Simulation summary

KGdCuO₃ (C2/m), temperature: 300, mass of: K, mass: 133.0 | Boltzmann equation in the hybrid HSE06, with K's mass set to 133 (remark: without scattering by spins) | b-axis lattice thermal conductivity κ_lat at room temperature with mass substitution on one element (HSE06, phonon BTE): 6.20 W/m-K | c-axis lattice thermal conductivity κl at room temperature from Boltzmann transport with the HSE06 hybrid functional and a modified mass for one element: 2.17 W/m-K
BaCr₂O₄ (Pmmn), temperature: 300, mass of: Ba, mass: 40.0 | Boltzmann equation in the hybrid HSE06, with Ba's mass set to 40 (remark: without scattering by spins) | b-axis lattice thermal conductivity κ_lat at room temperature with mass substitution on one element (HSE06, phonon BTE): 8.73 W/m-K | c-axis lattice thermal conductivity κl at room temperature from Boltzmann transport with the HSE06 hybrid functional and a modified mass for one element: 23.44 W/m-K